First-principles data

Formula	Space group	Case	Method	Remark	Result
H interstitial in amorphous In-Ga-Zn-O (In:Ga:Zn = 2:1:1)	-	sample #8, 171 atoms	DD-PBE0 + transition-state theory with r2SCAN prefactors	a learned potential made the glass; the activation energy is too high, to judge by measurements	log10 D_0 (cm²/s), q = +1, 100–400 °C -2.1
a single Ta adatom at an A step (with a square microfacet) of Ti(0001)	-	-	DFT (PBEsol)	the adatom is metastable, as it's lower once it enters or rearranges the surface; the program warned about an electronic state	E(step foot) − E(terrace) -1.000 eV
amorphous-phase HfAl2O5	-	one H2 molecule, at one cell's bottleneck, in a ring of 3 Al, 2 Hf and 5 O atoms, centred 1.59 Å from the nearest atom of the undisturbed glass, closest contact H to O 1.93 Å, at the transition state	r2SCAN+rVV10	a learned potential made the glass; bonds of the glass change; for the intact gas, which may also react with the glass	molecular Bader charge -0.05 e; bond distance within the molecule 0.740 Å; max. glass-atom displacement 0.58 Å; strain energy E_strain of the host glass 0.76 eV
W monomer on Ta(110) with a quarter of the first-layer atoms replaced by Au	-	-	transition-state theory on PBEsol with r2SCAN+rVV10's prefactor	not checked against measurements; the added element's arrangement is assumed	adatom hop rate per path along the easy diffusion direction at 25 °C 1.5e-12 s⁻¹; adatom hop rate per path along the easy diffusion direction at 100 °C 1.1e-07 s⁻¹; adatom hop rate per path along the easy diffusion direction at 250 °C 0.041 s⁻¹; adatom hop rate per path along the easy diffusion direction at 400 °C 50 s⁻¹
Sb2Te3	-	Sb PKA, tetradymite, 6 Te neighbours, 140 atoms, 0 K, r2SCAN+rVV10 lattice, kick direction [-0.38 -0.62 1 0.15], 31° off the nearest bond, impact parameter 1.5 Å at the Te atom 2.6 Å downstream	r2SCAN molecular dynamics	not checked against measurements; an atom ends near the limit at which its site counts as vacant	displacement threshold energy E_d for creating a Frenkel pair of any atom 7.24 eV
InGaAs2	-	recoiling As atom, CuAu-ordered zinc blende structure, bonded to 2 Ga and 2 In, 144-atom cell at 0 K, kicked about 3° off [-1-1-1], 2° from pointing at a bonded neighbour, on a line that passes 0.1 Å from the In atom 2.6 Å ahead, one trajectory after a recoil of 11.9 eV	r2SCAN molecular dynamics	-	final number of arsenic vacancies (V_As) 0.00; final number of gallium vacancies (V_Ga) 0.00; final number of indium vacancies (V_In) 1; final count of defect atoms (interstitials + shifted atoms + antisites) 1; number of atoms relocated to another lattice site of their own species 0.00; final displacement of the primary knock-on atom 0.4 Å
clean MgO(100) surface	-	ordered monolayer of C6H6O (R-OH → RO* + H*, R = phenyl, H* on a surface anion)	r2SCAN+rVV10 on rev-vdW-DF2 geometries	this kind of calculation missed its lab check; at one density or more, protons moved, so the layer isn't quite the equation's product	grafting density σ with minimum energy per molecule (σ = 3.25, 3.79 or 4.55) 3.25 molecules/nm²
2H-MoS2	P63/mmc	N on S's site next to a vacancy of S, 2H polytype, at the measured lattice, charge -1, C3v symmetry, local vibrational mode: the highest of 2, 2-fold degenerate	DFT (r2SCAN)	-	harmonic ¹⁴N → ¹⁵N isotope shift for the defect N atom -20.7 cm^-1